Calculations on the substitutional-interstitial F-O pair (F on the Cu site) in cubic Cu (space group #225) (supercell, N_sites = 108) with RPBE on rescaled r2SCAN geometries (remark: not checked against measurements; the interaction reaches far, so further shells and periodic images may matter; only an order of magnitude, with no vibrational entropy) yield a log10 of the equilibrium pairing constant (the pairs' concentration over the product of the lone atoms', all per host atom, in dilute solution at 100 °C) of 7.9 and a log10 of the equilibrium pairing constant (the pairs' concentration over the product of the lone atoms', all per host atom, in dilute solution at 400 °C) of 4.1. Calculations on a pair of carbon and nitrogen interstitials in tetragonal CuAl₂ (space group #140) (θ phase, 96-atom host supercell) with PBEsol on rescaled r2SCAN geometries (remark: not checked against measurements; only an order of magnitude, with no vibrational entropy) yield a log10 of the equilibrium pairing constant (the pairs' concentration over the product of the lone atoms', all per host atom, in dilute solution at 100 °C) of 4.8 and a log10 of the equilibrium pairing constant (the pairs' concentration over the product of the lone atoms', all per host atom, in dilute solution at 400 °C) of 3.1.